Q: What does GGA-PBEsol give for Ba2Cd2O16SSe3 (space group P1) (remark: doubtful)?
A: The hole mass (harmonic mean over directions) is 3.420 m_e.

Q: What does SevenNet-l3i5 (machine-learned potential) give for In replacing Cd (next to 2 S and 2 Se) in Cd5S4Se2Zn (space group Pmm2) (1 out of 20)?
A: The substitution energy is 0.0 eV.

Task: estimate the HISS+SOC result for zinc-blende mercury selenide.
Answer: computed gap between filled and empty levels 0.000 eV

Task: estimate the LAK result for neutral antisite Ge on the Nb sublattice in GeNbPt (space group P-6m2) (36-site supercell, all Δμ = 0 relative to the elemental phases) (remark: doubtful: it includes the strain energy of another functional's geometry).
Answer: formation energy 2.1 eV